Simulation summary

formula & symmetry & system & functional & result \\
\hline
wurtzite aluminum nitride & - & pair made of a titanium-on-aluminum substitution and an interstitial hydrogen atom, charge -2, spin 1, about Cs symmetry, nucleus: Al with 4 N at 1.80 to 1.91 Å, 3.15 Å from the atom with the most spin, mean of 2 alike & DD-PBE0 on HSE06 geometries & ²⁷Al nuclear quadrupole coupling constant (NQCC) -6.39 MHz; Voronoi spin population of the atom 0.009 electrons \\
theta-aluminum oxide & C2/m & pair made of the oxygen vacancy and the oxygen vacancy, charge -1, spin 1/2, on the O site with 3 Al at a mean 1.83 Å and the O site with 3 Al at a mean 1.79 Å, about C1 symmetry, nucleus: Al with 3 O at 1.80 to 1.91 Å, 2.97 Å from the atom with the most spin & HSE06 & ²⁷Al nuclear quadrupole coupling constant (NQCC) -9.47 MHz; η 0.80; Voronoi spin population of the atom 0.117 electrons; s contribution to the site's PAW-sphere spin magnetisation 0.018 electrons; l = 1 component of the spin population in the atom's PAW sphere 0.019 electrons; d-projected spin magnetization within the atom's PAW sphere 0.005 electrons \\